Q: What does CCSD(T)//ωB97X-D3(BJ) give for the gas-phase dissociative ionization e⁻ + ZnMe2(NH3) → ZnMe2 + NH3⁺ + 2 e⁻ (remark: not checked against measurements)?
A: The thermodynamic threshold (T = 0 K) is 10.43 eV.

Task: estimate the ωB97M-V//ωB97X-D3(BJ) result for electron-impact cracking of Mo(C₆H₆)(CO) gas to Mo(CO)⁺ + C₆H₆ + 2e⁻ (remark: not checked against measurements).
Answer: thermodynamic threshold (T = 0 K) 8.82 eV

Task: estimate the CCSD(T)//ωB97X-D3(BJ) result for the gas-phase ion-pair formation e⁻ + ScF → Sc⁺ + F⁻ + e⁻ (remark: not checked against measurements).
Answer: thermodynamic threshold (T = 0 K) 9.49 eV

Task: estimate the ωB97M-V//ωB97X-D3(BJ) result for the gas-phase dissociative electron attachment e⁻ + GeCl3(OtBu) → GeCl3⁻ + OtBu (remark: not checked against measurements).
Answer: thermodynamic threshold (T = 0 K) -0.20 eV

Q: What does B2GP-PLYP-D3(BJ)//ωB97X-D3(BJ) give for gas-phase negative ion formation via e⁻ + TeHCl → TeH⁻ + Cl (remark: not checked against measurements)?
A: The thermodynamic threshold (T = 0 K) is 0.47 eV.

Task: estimate the CCSD(T)//ωB97X-D3(BJ) result for the gas-phase dissociative ionization e⁻ + HfCl2(OH)2 → HfCl2(OH) + OH⁺ + 2 e⁻ (remark: not checked against measurements).
Answer: thermodynamic threshold (T = 0 K) 18.68 eV

Q: What does ωB97M-V//ωB97X-D3(BJ) give for the fragmentation of gaseous C₂F₃Br into CFBr and CF₂⁻ upon electron capture (parent molecule: bromotrifluoroethylene) (remark: not checked against measurements)?
A: The thermodynamic threshold (T = 0 K) is 3.35 eV.

Q: What does PBE0-D3(BJ)//ωB97X-D3(BJ) give for the dipolar dissociation (DD) channel e⁻ + CHCl → Cl⁻ + [CH]⁺ + e⁻ (gas phase) (remark: not checked against measurements; a ground state's spin is unsure)?
A: The thermodynamic threshold (T = 0 K) is 11.59 eV.

Task: estimate the r2SCAN-D4//ωB97X-D3(BJ) result for the gas-phase ion-pair formation e⁻ + i-C4H10 → iBu⁺ (rearranged) + H⁻ + e⁻ (parent molecule: isobutane) (remark: not checked against measurements).
Answer: thermodynamic threshold (T = 0 K) 9.88 eV

Q: What does B2GP-PLYP-D3(BJ)//ωB97X-D3(BJ) give for the ionizing collision of an electron with a free AsCl molecule yielding As + Cl⁺ + 2e (remark: not checked against measurements)?
A: The thermodynamic threshold (T = 0 K) is 15.97 eV.

Q: What does r2SCAN-D4//ωB97X-D3(BJ) give for the dipolar dissociation (DD) channel e⁻ + CHI₃ → H⁻ + [CI₃]⁺ + e⁻ (gas phase) (remark: not checked against measurements)?
A: The thermodynamic threshold (T = 0 K) is 10.38 eV.

Q: What does r2SCAN-D4//ωB97X-D3(BJ) give for the gas-phase dissociative electron attachment e⁻ + MgMe(NH2) → Mg(NH2)⁻ + CH3 (remark: not checked against measurements)?
A: The thermodynamic threshold (T = 0 K) is 1.55 eV.